According to PBEsol, the (110) surface plane of HfZrC2 [#123] (thickness t = 11.6 Å) has an average nearest-neighbour interatomic distance of 2.278 angstrom, a film thickness measured between the outermost atomic centers of 9.283 angstrom and a shortest interatomic contact of 2.211 angstrom. According to PBEsol, the (110) surface plane of WGeSi [#123] (thickness t = 4.6 Å) has an average nearest-neighbour interatomic distance of 2.569 angstrom, a film thickness measured between the outermost atomic centers of 3.084 angstrom and a shortest interatomic contact of 2.518 angstrom. According to LDA, the (110) surface plane of SnSi2 [#141] (thickness t = 7.0 Å) has an average nearest-neighbour interatomic distance of 2.475 angstrom, a film thickness measured between the outermost atomic centers of 6.109 angstrom and a shortest interatomic contact of 2.379 angstrom. At the PBE level, a (010) film of TiMo (about 12 Å thick ({110} on the underlying cubic axes), with Ni for the outermost Ti) shows an average nearest-neighbour interatomic distance of 2.563 angstrom, an out-of-plane distance between the outermost atoms of 8.661 angstrom and a nearest-neighbour distance from a substitution site to the rest of the slab of 2.490 angstrom. At the PBEsol level, the (110) surface plane of magnesium oxide (thickness t = 14.9 Å) shows an average nearest-neighbour interatomic distance of 2.064 angstrom, a film thickness measured between the outermost atomic centers of 13.33 angstrom and a shortest interatomic contact of 2.007 angstrom. According to PBEsol, the (110) surface plane of gold (thickness t = 8.7 Å) has an average nearest-neighbour interatomic distance of 2.822 angstrom, a film thickness measured between the outermost atomic centers of 7.043 angstrom and a shortest interatomic contact of 2.813 angstrom. According to PBEsol, the (010) surface plane of Ba2LaNbO6 [#12] (thickness t = 9.1 Å) has an average nearest-neighbour interatomic distance of 2.149 angstrom, a film thickness measured between the outermost atomic centers of 8.522 angstrom and a shortest interatomic contact of 1.853 angstrom. At the PBE level, the (0001) surface plane of ruthenium (thickness t = 4.3 Å) shows an average nearest-neighbour interatomic distance of 2.538 angstrom, a film thickness measured between the outermost atomic centers of 1.992 angstrom and a shortest interatomic contact of 2.538 angstrom. At the PBE level, the (110) surface plane of body-centered tetragonal indium (thickness t = 17.1 Å) shows an average nearest-neighbour interatomic distance of 3.309 angstrom and a film thickness measured between the outermost atomic centers of 14.25 angstrom. According to PBE, the (11-20) surface of In2GaAs2Sb [P3m1] (6.6 Å film) has an average nearest-neighbour interatomic distance of 2.616 angstrom, a film thickness measured between the outermost atomic centers of 5.330 angstrom and a shortest interatomic contact of 2.458 angstrom. At the PBEsol level, the (010) surface plane of HfTi [#8] (thickness t = 4.6 Å) shows an average nearest-neighbour interatomic distance of 2.768 angstrom, a film thickness measured between the outermost atomic centers of 2.955 angstrom and a shortest interatomic contact of 2.654 angstrom. At the LDA level, the (010) surface plane of NbWCN [#8] (thickness t = 8.7 Å) shows an average nearest-neighbour interatomic distance of 2.100 angstrom, a film thickness measured between the outermost atomic centers of 7.181 angstrom and a shortest interatomic contact of 1.978 angstrom. According to PBE, the (11-20) surface plane of HfZrSe4 [#166] (thickness t = 10.0 Å) has an average nearest-neighbour interatomic distance of 2.634 angstrom, a film thickness measured between the outermost atomic centers of 9.985 angstrom and a shortest interatomic contact of 2.630 angstrom. According to r2SCAN, the (010) surface of In2Ga2AlP5 [Cm] (6.0 Å film) has an average nearest-neighbour interatomic distance of 2.379 angstrom, a film thickness measured between the outermost atomic centers of 4.557 angstrom and a shortest interatomic contact of 2.314 angstrom. At the PBEsol level, the (110) surface plane of TaNbRu2 [#123] (thickness t = 6.4 Å) shows an average nearest-neighbour interatomic distance of 2.641 angstrom, a film thickness measured between the outermost atomic centers of 4.446 angstrom and a shortest interatomic contact of 2.593 angstrom. According to PBEsol, the (001) surface plane of CrB-type scandium monosilicide (thickness t = 7.3 Å) has an average nearest-neighbour interatomic distance of 2.551 angstrom, a film thickness measured between the outermost atomic centers of 5.669 angstrom and a shortest interatomic contact of 2.354 angstrom. According to PBEsol, the (001) surface plane of RhCo2 [#71] (thickness t = 3.8 Å) has an average nearest-neighbour interatomic distance of 2.380 angstrom, a film thickness measured between the outermost atomic centers of 2.330 angstrom and a shortest interatomic contact of 2.330 angstrom. At the PBEsol level, the (11-20) surface plane of MgHgZnS3 [#156] (thickness t = 6.0 Å) shows an average nearest-neighbour interatomic distance of 2.353 angstrom, a film thickness measured between the outermost atomic centers of 4.574 angstrom and a shortest interatomic contact of 2.243 angstrom. According to r2SCAN, the (110) surface plane of LaSO [#64] (thickness t = 5.4 Å) has an average nearest-neighbour interatomic distance of 2.152 angstrom, a film thickness measured between the outermost atomic centers of 4.507 angstrom and a shortest interatomic contact of 2.103 angstrom. At the PBE level, the (11-20) surface plane of molybdenum phosphide [#187] (thickness t = 6.5 Å) shows an average nearest-neighbour interatomic distance of 2.412 angstrom, a film thickness measured between the outermost atomic centers of 5.117 angstrom and a shortest interatomic contact of 2.377 angstrom. At the LDA level, the (0001) surface plane of Mo3InSe3 [#176] (thickness t = 6.7 Å) shows an average nearest-neighbour interatomic distance of 2.613 angstrom, a film thickness measured between the outermost atomic centers of 4.481 angstrom and a shortest interatomic contact of 2.448 angstrom. At the PBEsol level, the (010) surface plane of Ge2SiN4 [#11] (thickness t = 6.0 Å) shows an average nearest-neighbour interatomic distance of 1.726 angstrom, a film thickness measured between the outermost atomic centers of 5.090 angstrom and a shortest interatomic contact of 1.627 angstrom. At the PBE level, the (11-20) surface plane of SrHfCO [#160] (thickness t = 5.2 Å) shows an average nearest-neighbour interatomic distance of 2.227 angstrom, a film thickness measured between the outermost atomic centers of 4.154 angstrom and a shortest interatomic contact of 2.140 angstrom. According to PBE+D3(BJ), a two-dimensional (2D) nanosheet of Ta2ZnS4 [#164] (thickness of 2 layers) has an average nearest-neighbour interatomic distance of 2.473 angstrom, an out-of-plane distance between the outermost atoms of 21.34 angstrom and a mean spacing of neighbouring layers of 12.04 angstrom. At the PBEsol level, the (010) surface of TaWSi4 [Cmmm] (12.0 Å film) shows an average nearest-neighbour interatomic distance of 2.559 angstrom, a film thickness measured between the outermost atomic centers of 10.36 angstrom and a shortest interatomic contact of 2.533 angstrom. According to PBE+D3(BJ), a sheet of Pt3Se5S [R3] (3 layers) has an average nearest-neighbour interatomic distance of 2.474 angstrom, an out-of-plane distance between the outermost atoms of 12.43 angstrom and a mean spacing of neighbouring layers of 4.892 angstrom. At the PBE level, the (100) surface plane of Ba4BiSb [#107] (thickness t = 5.3 Å) shows an average nearest-neighbour interatomic distance of 3.500 angstrom, a film thickness measured between the outermost atomic centers of 4.996 angstrom and a shortest interatomic contact of 3.441 angstrom. At the PBEsol level, the (100) surface plane of Si5C [#44] (thickness t = 5.3 Å) shows an average nearest-neighbour interatomic distance of 2.026 angstrom, a film thickness measured between the outermost atomic centers of 4.267 angstrom and a shortest interatomic contact of 1.803 angstrom. At the PBEsol level, the (0001) surface plane of hexagonal germanium dioxide (thickness t = 13.3 Å) (remark: doubtful) shows an average nearest-neighbour interatomic distance of 1.762 angstrom and a shortest interatomic contact of 1.754 angstrom. At the PBE level, the (11-20) surface plane of TiCu [#187] (thickness t = 5.4 Å) shows an average nearest-neighbour interatomic distance of 2.492 angstrom, a film thickness measured between the outermost atomic centers of 4.162 angstrom and a shortest interatomic contact of 2.413 angstrom. According to PBE, the (010) surface plane of orthorhombic copper germanium selenide [#44] (thickness t = 5.9 Å) has an average nearest-neighbour interatomic distance of 2.364 angstrom, a film thickness measured between the outermost atomic centers of 4.167 angstrom and a shortest interatomic contact of 2.359 angstrom. At the r2SCAN level, the (11-20) surface of TaNbC2 [P-6m2] (5.5 Å film) shows an average nearest-neighbour interatomic distance of 2.078 angstrom, a film thickness measured between the outermost atomic centers of 4.121 angstrom and a shortest interatomic contact of 2.032 angstrom.